Relaxed structures from a DFT study of a Si dangling bond (backed by three O) near the interface of SiO2 on Si0.75Ge0.25(110) strained to Si

They can include metastable forms and reference structures, such as a clean host or a free molecule. Learned potentials proposed many of the starting structures, and made any amorphous part.

A reaction's end (ClGe24H7O74Si128), relaxed in r2SCAN:
234
Lattice="10.8886 0 0 0 11.5491 0 -0.1192 0.8476 31.2664" pbc="T T T"
Si 7.958 2.148 0.644
Si 1.511 4.091 0.581
Si 7.973 6.084 0.626
Si 1.49 7.904 0.626
Si 1.55 0.338 0.679
Si 2.859 6.021 0.727
Si 2.756 9.883 0.714
Si 6.637 0.214 0.84
Si 2.939 2.225 0.809
Si 6.712 4.126 0.836
Si 6.686 8.019 0.835
Si 8.058 9.914 0.831
Si 0.013 0.292 2.524
Si 9.506 2.19 2.471
Si 0.014 4.114 2.47
Si 9.502 6.028 2.46
Ge 0.024 7.954 2.545
Si 9.533 9.918 2.64
Si 4.034 6.044 2.746
Si 4.003 9.904 2.707
Si 5.365 0.246 2.783
Si 4.08 2.191 2.813
Ge 5.429 4.132 2.814
Ge 5.398 7.99 2.803
Si 8.166 2.188 4.474
Si 1.286 4.154 4.498
Si 8.213 6.046 4.496
Si 1.244 0.266 4.556
Si 6.792 0.284 4.623
Si 2.665 6.042 4.622
Si 1.3 7.942 4.598
Ge 2.649 9.898 4.641
Ge 8.191 9.899 4.622
Ge 2.62 2.197 4.651
Si 6.873 4.131 4.665
Si 6.831 7.942 4.676
Si 10.855 0.242 6.52
Ge 9.469 2.164 6.487
Ge -0.019 4.145 6.5
Si 4.081 6.039 6.516
Si 9.504 6.086 6.468
Si -0.02 7.977 6.546
Si 5.457 0.253 6.561
Ge 4.078 2.205 6.597
Si 5.473 4.142 6.555
Si 5.435 7.967 6.572
Si 4.083 9.893 6.567
Si 9.517 9.886 6.594
Ge 8.124 6.058 8.422
Ge 1.347 0.264 8.479
Si 6.788 0.261 8.492
Si 2.703 2.217 8.536
Si 8.123 2.185 8.469
Si 1.335 4.102 8.483
Si 6.774 4.099 8.493
Ge 2.716 6.045 8.479
Si 1.339 7.991 8.476
Si 6.749 8.001 8.526
Si 2.738 9.87 8.504
Si 8.145 9.894 8.504
Si 9.485 2.182 10.393
Si -0.016 4.081 10.408
Si 4.074 6.08 10.432
Ge 9.54 6.057 10.399
Si 0.014 8.014 10.429
Si 9.511 9.896 10.419
Si -0.037 11.815 10.441
Ge 5.402 11.81 10.446
Si 4.011 2.198 10.469
Ge 5.415 4.121 10.458
Si 5.427 7.982 10.478
Si 4.033 9.858 10.471
Si 8.127 2.186 12.318
Si 1.313 4.096 12.35
Ge 2.67 6.06 12.349
Si 2.674 2.182 12.396
Si 6.778 4.089 12.411
Ge 8.131 6.048 12.385
Si 1.302 8.015 12.406
Si 6.741 7.988 12.433
Si 2.701 9.895 12.418
Ge 8.158 9.895 12.389
Si 1.339 11.801 12.362
Si 6.77 11.829 12.403
Ge 9.512 2.211 14.248
Si 4.049 2.165 14.306
Si 0 4.146 14.292
Si 5.417 4.067 14.326
Ge 4.094 6.062 14.323
Si 9.522 6.058 14.31
Si 5.412 11.819 14.325
Si -0.036 7.977 14.354
Si 5.419 8.029 14.389
Si 4.024 9.915 14.388
Si 9.479 9.862 14.377
Ge 0.009 11.777 14.35
Si 1.448 4.091 16.147
Si 2.716 6.03 16.249
Ge 8.065 6.049 16.198
Si 2.768 2.159 16.263
Ge 8.19 2.187 16.263
Si 6.726 4.086 16.264
Si 8.073 9.906 16.264
Si 1.342 11.841 16.341
Si 6.745 11.822 16.26
Ge 1.297 7.968 16.362
Si 6.685 8.018 16.381
Si 2.702 9.919 16.377
Si 0.173 4.186 18.057
Si 9.503 5.931 18.053
Si 4.099 2.175 18.217
Si 9.655 2.314 18.169
Si 5.419 4.109 18.228
Si 4.018 5.997 18.184
Si 10.653 7.964 18.249
Si 9.4 9.961 18.178
Si 5.446 11.796 18.222
Si -0.042 11.802 18.272
Si 5.278 7.948 18.35
Si 3.991 9.974 18.381
H 3.174 2.165 19.391
O 8.602 2.737 19.369
O 8.594 5.492 19.366
O 1.032 4.332 19.474
O 3.06 6.028 19.523
O 6.429 11.733 19.548
O 6.365 4.108 19.587
O 8.515 10.092 19.57
O 0.842 11.58 19.647
O 6.09 7.68 19.781
O 3.114 10.266 19.76
Si 7.943 4.114 19.922
Si 1.896 5.345 20.402
Si 0.259 7.912 20.529
Si 7.416 10.852 20.474
Si 1.762 10.634 20.591
O 0.984 6.532 21.012
O 1.064 9.238 21.005
H 9.824 7.954 21.178
Si 6.074 8.186 21.312
O 6.627 9.712 21.314
O 8.239 4.087 21.486
O 8.094 11.886 21.523
O 2.535 4.517 21.616
O 4.576 8.219 21.953
O 1.96 11.429 21.975
O 6.936 7.181 22.272
O 3.1 2.093 22.509
O 4.976 3.958 22.534
Si 3.375 3.677 22.678
Si 8.728 4.581 22.92
Si 7.718 0.822 23.016
O 6.608 1.983 23.038
O 9.167 6.144 22.974
Si 2.125 0.975 23.15
O 10 3.715 23.392
Si 8.071 7.245 23.447
O 0.741 1.675 23.648
Si 6.088 3.409 23.592
Si 4.386 8.335 23.563
O 8.391 8.833 23.602
O 9.048 1.29 23.819
O 7.395 4.34 23.828
O 7.119 11.136 23.827
O 3.169 9.293 23.983
Si 10.257 2.319 24.163
O 2.912 4.031 24.198
O 4.048 6.858 24.159
O 5.771 8.925 24.166
Si 7.201 9.645 24.393
O 2.791 11.828 24.454
O 5.317 3.338 25.017
O 7.797 6.842 25.014
H 0.472 9.344 25.02
Si 2.52 10.338 25.045
O 0.905 10.198 25.068
Si 3.846 3.803 25.51
H 8.604 12.023 25.54
Si 3.538 6.687 25.695
O 10.159 2.616 25.767
O 1.936 6.963 25.792
O 7.516 9.713 25.961
O 10.249 7.235 26.131
O 9.072 4.947 26.322
O 3.906 5.226 26.27
Si 8.776 6.542 26.272
Cl 5.747 0.785 26.374
O 3.212 2.69 26.474
O 4.331 7.777 26.549
O 3.168 10.128 26.522
O 8.502 11.856 26.488
H 8.454 1.178 26.921
Si 9.518 3.535 26.943
Si 0.782 7.119 26.91
Si 6.864 10.745 27.061
Si 4.183 9.168 27.355
O 8.209 2.814 27.621
O 8.085 7.085 27.621
O 5.607 9.82 27.557
O 1.357 1.398 27.83
O 1.048 8.444 27.782
Si 2.649 2.356 27.939
O 0.855 5.906 27.955
O 10.521 3.686 28.195
O 7.523 10.939 28.544
O 2.215 3.745 28.664
O 9.751 9.5 28.705
O 9.895 12.12 28.731
O 3.739 1.577 28.846
Si 0.83 4.563 28.83
O 7.489 4.957 28.908
O 3.748 8.714 28.865
Si 7.506 3.363 29.002
Si 7.426 6.559 28.994
Si 0.432 9.255 29.023
Si 0.586 12.198 29.031
O 5.974 2.884 29.089
O 5.891 7.054 29.116
O 1.175 10.691 29.149
Si 8.983 10.849 29.17
Si 4.82 2.116 29.916
Si 4.737 7.91 29.873
O 8.351 2.902 30.316
O 8.317 7.017 30.283
O 0.763 1.412 30.445
O 0.58 4.886 30.393
O 0.577 8.52 30.455
O 3.807 6.892 30.727
O 5.52 0.939 30.776
H 3.588 10.765 30.846
O 8.924 10.841 30.781
O 4.021 3.096 30.93
O 5.486 8.96 30.853
H 5.629 5.006 30.979

A reaction's end (ClGe24H7O74Si128), relaxed in r2SCAN:
234
Lattice="10.8886 0 0 0 11.5491 0 -0.1192 0.8476 31.2664" pbc="T T T"
Si 1.489 4.079 0.572
Si 7.951 6.093 0.628
Si 1.481 7.892 0.625
Si 1.541 0.33 0.685
Si 7.938 2.152 0.664
Si 2.843 6.002 0.734
Si 2.743 9.873 0.722
Si 2.919 2.218 0.82
Si 6.695 4.131 0.844
Si 6.663 8.029 0.824
Si 8.038 9.928 0.799
Si 6.614 0.22 0.858
Si -0.006 0.288 2.52
Si 9.489 2.189 2.482
Si -0.004 4.113 2.465
Si 9.484 6.027 2.46
Ge 0.014 7.948 2.545
Si 9.519 9.911 2.611
Si 3.987 9.902 2.715
Si 5.343 0.248 2.795
Si 4.066 2.196 2.82
Ge 5.417 4.136 2.823
Si 4.018 6.045 2.752
Ge 5.385 7.992 2.8
Si 8.153 2.187 4.482
Si 1.272 4.155 4.495
Si 8.202 6.046 4.498
Si 1.23 0.264 4.553
Si 6.781 0.281 4.625
Si 2.652 6.042 4.628
Si 1.286 7.941 4.601
Ge 2.633 9.896 4.647
Ge 8.182 9.896 4.605
Ge 2.603 2.197 4.653
Si 6.861 4.131 4.673
Si 6.819 7.941 4.672
Si 10.844 0.241 6.519
Ge 9.459 2.164 6.491
Ge 10.859 4.146 6.5
Si 4.071 6.039 6.519
Si 9.492 6.086 6.47
Si 10.857 7.977 6.549
Si 5.448 0.251 6.563
Ge 4.067 2.204 6.597
Si 5.462 4.141 6.561
Si 5.426 7.967 6.571
Si 4.072 9.893 6.569
Si 9.505 9.885 6.584
Ge 8.114 6.058 8.424
Ge 1.339 0.263 8.478
Si 6.78 0.261 8.492
Si 2.695 2.217 8.538
Si 8.114 2.185 8.473
Si 1.327 4.102 8.483
Si 6.765 4.098 8.498
Ge 2.709 6.045 8.484
Si 1.33 7.992 8.477
Si 6.74 8.001 8.524
Si 2.73 9.869 8.507
Si 8.137 9.894 8.499
Si 9.48 2.183 10.395
Si -0.021 4.081 10.409
Si 4.069 6.08 10.437
Ge 9.534 6.057 10.398
Si 0.008 8.014 10.431
Si 9.506 9.896 10.414
Ge 5.397 11.81 10.447
Si 10.846 11.816 10.442
Si 4.005 2.198 10.471
Ge 5.409 4.12 10.465
Si 5.421 7.983 10.478
Si 4.027 9.858 10.474
Si 8.125 2.187 12.322
Si 1.31 4.097 12.35
Si 2.671 2.184 12.399
Si 6.775 4.089 12.419
Ge 8.127 6.049 12.384
Ge 2.668 6.06 12.356
Si 1.299 8.015 12.407
Si 6.738 7.989 12.432
Si 2.697 9.895 12.42
Ge 8.156 9.895 12.387
Si 1.336 11.802 12.363
Si 6.768 11.829 12.4
Si 4.049 2.168 14.308
Ge 9.512 2.211 14.251
Si -0.001 4.147 14.293
Si 5.419 4.068 14.34
Ge 4.094 6.062 14.331
Si 9.52 6.059 14.308
Si 5.409 11.82 14.319
Si -0.037 7.976 14.355
Si 5.417 8.03 14.387
Si 4.022 9.915 14.39
Si 9.48 9.863 14.376
Ge 0.01 11.778 14.354
Si 1.451 4.095 16.146
Ge 8.066 6.052 16.196
Si 2.772 2.165 16.267
Ge 8.189 2.185 16.265
Si 6.731 4.087 16.281
Si 2.726 6.029 16.264
Si 8.07 9.907 16.26
Si 1.349 11.844 16.344
Si 6.74 11.821 16.252
Ge 1.303 7.966 16.36
Si 6.683 8.018 16.377
Si 2.705 9.917 16.382
Si 9.508 5.94 18.048
Si 0.174 4.191 18.053
Si 4.104 2.182 18.223
Si 9.658 2.316 18.167
Si 4.029 5.99 18.205
Si 10.661 7.973 18.246
Si 9.402 9.966 18.169
Si 5.433 11.793 18.209
Si 5.44 4.108 18.261
Si -0.04 11.805 18.269
Si 5.29 7.944 18.355
Si 3.988 9.965 18.391
H 3.176 2.163 19.395
O 8.605 2.742 19.364
O 8.594 5.502 19.355
O 1.029 4.338 19.472
O 3.075 6.011 19.548
O 6.427 11.733 19.521
O 6.384 4.111 19.625
O 8.519 10.099 19.561
O 0.837 11.573 19.649
O 6.138 7.675 19.765
O 3.105 10.254 19.773
Si 7.971 4.122 19.937
Si 1.894 5.339 20.412
Si 0.26 7.915 20.527
Si 7.416 10.865 20.455
Si 1.755 10.635 20.6
O 0.99 6.538 21.013
O 1.052 9.243 21.038
H 9.82 7.948 21.166
Si 6.131 8.183 21.296
O 6.633 9.722 21.294
O 8.345 4.104 21.484
O 8.075 11.91 21.492
O 2.502 4.495 21.632
O 4.64 8.165 21.95
O 1.943 11.439 21.985
O 7.024 7.22 22.264
O 4.96 3.982 22.529
O 3.104 2.091 22.57
Si 3.366 3.685 22.7
Si 8.774 4.607 22.938
Si 7.705 0.852 22.99
O 6.557 1.984 23.007
O 9.208 6.173 23.009
Si 2.098 0.98 23.169
O 10.051 3.788 23.471
Si 8.113 7.273 23.481
Si 6.091 3.423 23.566
Si 4.478 8.307 23.557
O 9.032 1.402 23.682
O 0.725 1.681 23.669
O 8.459 8.855 23.685
O 7.403 4.35 23.785
O 7.123 11.143 23.78
O 3.288 9.317 23.93
Si 10.233 2.338 24.169
O 2.922 4.063 24.22
O 4.094 6.856 24.183
O 5.855 8.895 24.166
H 0.645 9.346 24.189
Si 7.248 9.693 24.413
O 2.701 11.782 24.481
O 5.337 3.36 25.005
O 7.791 6.831 25.027
O 0.953 9.815 24.97
Si 2.525 10.257 24.995
Si 3.872 3.817 25.518
Si 3.563 6.689 25.712
H 10.467 10.677 25.737
O 10.133 2.565 25.785
O 1.965 6.963 25.802
O 7.445 9.801 26.007
O 10.244 7.167 26.123
O 9.764 11.253 26.072
Cl 6.064 0.917 26.307
O 9.031 4.894 26.327
O 3.942 5.233 26.295
Si 8.77 6.49 26.279
H 10.203 12.072 26.319
O 3.25 2.684 26.469
O 3.054 10.089 26.52
O 4.346 7.808 26.555
Si 0.778 7.106 26.893
Si 9.473 3.477 26.961
Si 6.704 10.728 27.095
Si 4.064 9.157 27.389
O 8.082 7.06 27.624
O 5.42 9.952 27.636
O 8.177 2.804 27.665
O 1.386 1.367 27.807
O 1.011 8.424 27.79
Si 2.668 2.343 27.925
O 0.875 5.886 27.937
O 10.52 3.662 28.18
O 7.566 11.027 28.407
O 2.213 3.722 28.651
O 9.725 9.509 28.721
O 9.921 12.154 28.703
O 3.756 1.558 28.832
Si 0.826 4.543 28.808
O 3.675 8.658 28.889
Si 7.497 3.36 29.027
O 7.466 4.959 28.961
Si 7.415 6.557 29.001
Si 0.402 9.243 29.027
Si 0.609 12.19 29.024
O 5.958 2.897 29.124
O 5.878 7.073 29.099
O 1.168 10.672 29.142
Si 8.987 10.896 29.105
Si 4.808 2.111 29.926
Si 4.712 7.884 29.885
O 8.341 2.901 30.346
O 8.297 7.04 30.288
O 0.791 1.405 30.434
O 0.58 4.871 30.374
O 0.551 8.516 30.464
O 3.811 6.854 30.749
O 8.842 10.907 30.713
O 5.504 0.933 30.789
O 5.454 8.957 30.844
O 3.987 3.08 30.93
H 3.574 10.766 30.854
H 5.603 4.997 30.995

A reaction's end (ClGe24H7O74Si128), relaxed in r2SCAN:
234
Lattice="10.8886 0 0 0 11.5491 0 -0.1192 0.8476 31.2664" pbc="T T T"
Si 1.517 4.108 0.547
Si 1.501 0.317 0.619
Si 7.974 6.083 0.634
Si 7.949 2.161 0.665
Si 2.886 6.03 0.714
Si 1.506 7.9 0.68
Si 2.751 9.889 0.718
Si 6.659 0.204 0.846
Si 2.902 2.204 0.766
Si 6.697 4.135 0.848
Si 6.715 8.036 0.843
Si 8.103 9.919 0.821
Si 0.015 0.296 2.509
Si 9.511 2.199 2.474
Si 0.029 4.119 2.457
Si 9.506 6.024 2.463
Ge 0.027 7.95 2.574
Si 9.549 9.92 2.645
Si 4.051 6.041 2.737
Si 4.005 9.906 2.705
Si 5.367 0.244 2.776
Si 4.053 2.175 2.782
Ge 5.415 4.113 2.819
Ge 5.407 7.994 2.799
Si 1.247 0.265 4.543
Si 8.172 2.188 4.475
Si 1.295 4.154 4.489
Si 8.209 6.039 4.492
Si 6.793 0.286 4.618
Ge 2.623 2.192 4.644
Si 2.675 6.041 4.614
Si 1.307 7.938 4.614
Ge 2.651 9.897 4.639
Ge 8.19 9.9 4.617
Si 6.868 4.122 4.664
Si 6.834 7.941 4.675
Si 10.857 0.238 6.509
Ge 9.475 2.162 6.484
Ge -0.013 4.143 6.492
Si 4.085 6.035 6.512
Si 9.503 6.08 6.463
Si 5.46 0.251 6.557
Ge 4.08 2.202 6.591
Si 5.474 4.137 6.557
Si -0.021 7.972 6.551
Si 5.438 7.964 6.57
Si 4.086 9.891 6.563
Si 9.518 9.883 6.589
Ge 8.125 6.053 8.418
Ge 1.349 0.259 8.468
Si 6.792 0.257 8.486
Si 2.704 2.213 8.529
Si 8.126 2.182 8.464
Si 1.337 4.099 8.477
Si 6.776 4.094 8.494
Ge 2.719 6.042 8.478
Si 1.34 7.987 8.477
Si 6.751 7.996 8.523
Si 2.74 9.865 8.499
Si 8.146 9.889 8.5
Si 9.488 2.178 10.385
Si -0.014 4.077 10.402
Si 4.075 6.075 10.435
Ge 9.542 6.052 10.393
Si 0.016 8.009 10.428
Si 9.512 9.89 10.414
Si -0.036 11.81 10.429
Ge 5.404 11.805 10.439
Si 4.011 2.192 10.464
Ge 5.415 4.115 10.459
Si 5.429 7.976 10.476
Si 4.036 9.852 10.465
Si 8.129 2.183 12.309
Si 1.315 4.092 12.344
Si 1.341 11.794 12.346
Si 2.674 2.177 12.39
Si 6.779 4.085 12.413
Ge 8.132 6.043 12.376
Ge 2.673 6.053 12.356
Si 1.304 8.008 12.403
Si 6.741 7.981 12.433
Si 2.703 9.888 12.41
Ge 8.159 9.887 12.385
Si 6.774 11.823 12.394
Ge 9.518 2.207 14.233
Si 4.053 2.162 14.297
Si 0.004 4.144 14.287
Si 5.42 4.063 14.333
Ge 4.091 6.054 14.339
Si 9.523 6.054 14.3
Ge 0.007 11.769 14.328
Si 5.41 11.813 14.31
Si -0.031 7.969 14.351
Si 5.416 8.019 14.389
Si 4.025 9.907 14.38
Si 9.478 9.851 14.376
Si 1.454 4.091 16.143
Ge 8.19 2.178 16.24
Ge 8.066 6.044 16.185
Si 6.744 11.814 16.239
Si 2.773 2.161 16.254
Si 6.735 4.077 16.27
Si 2.728 6.024 16.284
Si 8.054 9.887 16.255
Si 1.349 11.841 16.306
Ge 1.303 7.962 16.36
Si 6.666 7.999 16.39
Si 2.704 9.916 16.366
Si 0.174 4.176 18.049
Si 9.508 5.927 18.034
Si 9.654 2.306 18.138
Si 4.104 2.173 18.211
Si 4.028 5.966 18.238
Si 10.654 7.961 18.24
Si 9.389 9.954 18.156
Si -0.059 11.791 18.204
Si 5.448 11.796 18.2
Si 5.447 4.094 18.253
Si 5.263 7.942 18.38
Si 3.991 9.976 18.372
O 8.6 2.726 19.336
O 8.576 5.491 19.329
H 3.179 2.154 19.385
O 1.019 4.308 19.473
O 6.444 11.755 19.512
O 6.381 4.088 19.624
O 3.112 5.912 19.605
O 8.536 10.127 19.564
O 0.82 11.536 19.569
O 3.116 10.286 19.749
O 6.078 7.723 19.815
Si 7.972 4.104 19.917
Si 1.887 5.28 20.444
Si 0.277 7.893 20.517
Si 1.739 10.632 20.544
Si 7.438 10.904 20.457
O 0.998 6.512 21.002
O 1.085 9.222 20.989
H 9.842 7.948 21.162
Si 6.078 8.263 21.337
O 6.655 9.775 21.312
O 8.38 4.088 21.457
O 8.102 11.959 21.486
O 2.421 4.412 21.687
O 1.854 11.489 21.896
O 4.59 8.329 21.991
O 6.927 7.278 22.32
O 4.891 3.923 22.535
O 3.073 2.016 22.672
Si 3.307 3.617 22.758
Si 8.703 4.686 22.901
O 9.156 6.245 22.928
Si 7.747 0.894 22.99
O 6.653 2.071 23.015
Si 1.919 0.975 23.129
O 0.652 1.917 23.475
Si 8.071 7.31 23.485
Si 6.065 3.469 23.564
O 9.914 3.887 23.571
Si 4.423 8.426 23.604
O 7.297 4.508 23.696
O 8.429 8.885 23.689
O 9.064 1.378 23.756
O 7.194 11.189 23.792
O 3.169 9.352 23.992
Si 10.197 2.423 24.176
O 4.135 6.936 24.196
O 5.811 9.008 24.223
O 2.937 4.057 24.283
Si 7.238 9.742 24.432
H 0.144 9.446 24.467
O 2.047 11.644 24.474
Cl 4.653 12.099 24.86
O 5.393 3.415 25.048
O 7.823 6.845 25.038
Si 2.224 10.145 25.049
O 0.753 9.484 25.207
H 5.701 0.908 25.584
Si 3.918 3.858 25.566
Si 3.627 6.745 25.727
O 10.154 2.568 25.805
O 2.022 6.944 25.809
O 7.557 9.864 26.015
O 10.28 7.122 26.138
O 4.036 5.295 26.306
Si 8.795 6.487 26.287
O 9.01 4.881 26.365
O 2.851 10.058 26.548
O 6.84 0.773 26.637
O 3.282 2.772 26.563
O 4.372 7.9 26.569
Si 0.825 7.045 26.883
H 7.368 1.488 27.048
Si 9.492 3.471 26.974
Si 6.819 10.777 27.131
Si 4.054 9.298 27.317
O 5.321 10.275 27.321
O 8.111 7.071 27.628
O 8.161 2.791 27.665
O 1.388 1.329 27.8
O 0.914 5.747 27.836
O 1.087 8.269 27.895
Si 2.663 2.308 27.964
O 10.477 3.618 28.245
O 7.531 10.696 28.569
O 9.885 11.971 28.562
O 9.769 9.363 28.748
O 3.763 1.503 28.846
O 2.175 3.63 28.772
Si 0.813 4.5 28.828
O 7.42 4.972 28.928
O 3.82 8.859 28.867
Si 7.48 3.383 29.037
Si 7.427 6.576 28.995
Si 0.568 12.108 28.958
O 5.963 2.855 29.095
O 5.911 7.141 29.09
Si 0.454 9.153 29.061
O 1.171 10.61 29.117
Si 9.012 10.727 29.158
Si 4.824 2.068 29.923
Si 4.758 7.984 29.862
O 8.344 2.932 30.337
O 8.318 7.007 30.292
O 0.668 1.312 30.392
O 0.565 4.932 30.37
O 0.578 8.494 30.529
O 3.802 6.966 30.686
O 5.551 0.904 30.774
H 3.578 10.753 30.847
O 8.966 10.857 30.762
O 4.023 3.048 30.93
O 5.516 9.004 30.864
H 5.61 5.016 30.991

A reaction's end (ClGe24H5O73Si128), relaxed in r2SCAN:
231
Lattice="10.8886 0 0 0 11.5491 0 -0.1192 0.8476 31.2664" pbc="T T T"
Si 1.52 0.325 0.639
Si 1.498 4.081 0.564
Si 7.964 6.094 0.63
Si 1.479 7.895 0.619
Si 7.946 2.158 0.654
Si 2.848 6.012 0.725
Si 2.741 9.878 0.705
Si 2.911 2.209 0.798
Si 6.699 4.136 0.837
Si 6.695 8.039 0.832
Si 8.069 9.939 0.792
Si 6.631 0.222 0.851
Si 0.006 0.296 2.506
Si 9.497 2.195 2.473
Si 0.008 4.116 2.461
Si 9.495 6.029 2.459
Ge 0.021 7.952 2.542
Si 9.534 9.92 2.611
Si 4.027 6.05 2.741
Si 3.989 9.907 2.7
Si 5.351 0.247 2.783
Si 4.061 2.189 2.803
Ge 5.414 4.132 2.81
Ge 5.393 7.999 2.794
Si 1.238 0.27 4.542
Si 8.159 2.191 4.473
Si 1.283 4.159 4.49
Si 8.204 6.048 4.491
Si 6.786 0.286 4.617
Ge 2.613 2.2 4.647
Si 2.662 6.048 4.62
Si 1.295 7.946 4.596
Ge 2.642 9.901 4.637
Ge 8.187 9.902 4.599
Si 6.862 4.133 4.661
Si 6.825 7.947 4.669
Si 10.85 0.246 6.509
Ge 9.465 2.17 6.483
Ge -0.023 4.151 6.493
Si 4.079 6.044 6.513
Si 9.497 6.09 6.463
Si 10.862 7.981 6.541
Si 5.455 0.257 6.557
Ge 4.075 2.208 6.591
Si 5.468 4.146 6.554
Si 5.433 7.972 6.568
Si 4.079 9.898 6.562
Si 9.511 9.891 6.577
Ge 8.121 6.064 8.419
Ge 1.344 0.269 8.47
Si 6.787 0.266 8.487
Si 2.7 2.222 8.531
Si 8.122 2.191 8.467
Si 1.333 4.108 8.477
Si 6.772 4.104 8.491
Ge 2.715 6.052 8.477
Si 1.335 7.997 8.47
Si 6.747 8.007 8.522
Si 2.735 9.875 8.499
Si 8.143 9.9 8.493
Si 9.486 2.189 10.39
Si -0.015 4.088 10.404
Si 4.075 6.087 10.43
Ge 9.54 6.064 10.394
Si 0.014 8.021 10.425
Si 9.511 9.902 10.409
Si -0.036 11.822 10.436
Ge 5.402 11.817 10.441
Si 4.01 2.204 10.465
Ge 5.414 4.127 10.458
Si 5.427 7.989 10.477
Si 4.032 9.865 10.468
Si 8.131 2.194 12.317
Si 1.316 4.105 12.345
Si 2.676 2.191 12.393
Si 6.781 4.097 12.411
Ge 2.674 6.068 12.35
Ge 8.133 6.056 12.38
Si 1.305 8.022 12.402
Si 6.743 7.996 12.433
Si 2.704 9.903 12.416
Ge 8.161 9.902 12.382
Si 1.341 11.809 12.359
Si 6.773 11.836 12.396
Ge 9.516 2.22 14.248
Si 4.054 2.175 14.301
Si 5.424 4.076 14.33
Si 0.004 4.155 14.288
Ge 4.1 6.071 14.325
Si 9.525 6.068 14.304
Si -0.031 7.984 14.349
Si 5.415 11.828 14.316
Si 5.425 8.039 14.394
Si 4.028 9.923 14.387
Si 9.484 9.87 14.37
Ge 0.014 11.786 14.35
Si 1.455 4.103 16.141
Ge 8.07 6.06 16.191
Si 6.748 11.83 16.249
Si 2.777 2.173 16.26
Ge 8.194 2.195 16.263
Si 6.733 4.096 16.271
Si 2.727 6.039 16.254
Si 8.079 9.916 16.256
Si 1.353 11.854 16.34
Ge 1.307 7.976 16.356
Si 6.689 8.027 16.391
Si 2.709 9.928 16.377
Si 0.178 4.198 18.049
Si 9.512 5.947 18.042
Si 4.108 2.188 18.216
Si 9.662 2.326 18.168
Si 5.436 4.119 18.246
Si 4.027 6.003 18.196
Si 10.664 7.978 18.241
Si 9.416 9.977 18.161
Si 5.446 11.804 18.208
Si -0.029 11.818 18.272
Si 5.283 7.956 18.369
Si 3.994 9.982 18.385
O 8.594 5.515 19.349
H 3.181 2.171 19.387
O 8.613 2.757 19.367
O 1.035 4.343 19.466
O 3.07 6.028 19.537
O 6.437 11.743 19.525
O 6.381 4.121 19.607
O 8.53 10.11 19.55
O 0.849 11.592 19.651
O 6.075 7.684 19.811
O 3.119 10.278 19.767
Si 7.965 4.135 19.929
Si 1.894 5.351 20.405
Si 0.261 7.925 20.524
Si 7.436 10.879 20.452
Si 1.767 10.646 20.598
O 0.983 6.543 21.006
O 1.068 9.248 21.006
H 9.823 7.966 21.166
Si 6.105 8.217 21.333
O 6.665 9.734 21.299
O 8.307 4.127 21.482
O 8.106 11.927 21.484
O 2.513 4.516 21.625
O 4.633 8.279 22.026
O 1.964 11.435 21.987
O 6.976 7.23 22.301
O 3.104 2.098 22.528
O 4.965 3.981 22.52
Si 3.369 3.685 22.681
Si 8.753 4.608 22.937
Si 7.726 0.849 22.986
O 6.618 2.019 23.003
O 9.193 6.174 23.012
Si 2.114 0.986 23.162
O 9.999 3.734 23.452
Si 8.096 7.273 23.49
Si 6.095 3.437 23.563
Si 4.456 8.366 23.635
O 0.739 1.691 23.655
O 8.433 8.86 23.675
O 7.063 11.148 23.725
O 9.058 1.292 23.757
O 7.386 4.386 23.797
O 3.225 9.311 24.044
Si 10.236 2.302 24.178
O 2.921 4.047 24.205
O 4.099 6.879 24.197
O 5.832 8.938 24.294
Si 7.25 9.726 24.408
O 2.769 11.836 24.475
H 0.494 9.294 24.865
O 5.335 3.35 24.997
O 7.791 6.839 25.042
O 0.893 10.147 25.043
Si 2.499 10.346 25.057
Si 3.867 3.805 25.506
Si 3.523 6.675 25.703
O 10.135 2.552 25.783
O 1.918 6.934 25.766
O 7.626 9.967 25.967
O 10.237 7.184 26.131
Cl 6.017 0.912 26.344
O 9.055 4.893 26.341
O 3.914 5.221 26.281
Si 8.77 6.484 26.287
O 3.264 2.675 26.469
O 4.253 7.776 26.601
O 3.1 10.158 26.564
Si 0.771 7.07 26.898
Si 9.48 3.456 26.957
Si 6.74 10.737 27.081
Si 4.078 9.165 27.387
O 5.522 9.824 27.526
O 8.081 7.063 27.627
O 8.168 2.805 27.656
O 1.411 1.35 27.785
O 1.031 8.386 27.792
Si 2.682 2.329 27.921
O 0.864 5.845 27.924
O 10.518 3.624 28.19
O 7.565 11.018 28.422
O 9.93 12.092 28.581
O 2.216 3.699 28.659
O 9.727 9.486 28.697
O 3.768 1.547 28.833
Si 0.822 4.509 28.811
O 3.719 8.741 28.915
Si 7.498 3.364 29.019
O 7.466 4.964 28.959
Si 7.417 6.561 29.005
Si 0.409 9.223 29.015
Si 0.606 12.165 28.969
O 5.96 2.902 29.12
O 5.884 7.086 29.106
O 1.171 10.65 29.117
Si 8.997 10.876 29.1
Si 4.817 2.108 29.924
Si 4.732 7.917 29.891
O 8.346 2.901 30.335
O 8.306 7.041 30.288
O 0.735 1.368 30.397
O 0.578 4.863 30.372
O 0.543 8.511 30.46
O 3.815 6.888 30.739
O 8.885 10.924 30.706
O 5.52 0.931 30.782
H 3.577 10.763 30.841
O 3.997 3.078 30.927
O 5.489 8.976 30.853
H 5.609 5.01 30.986
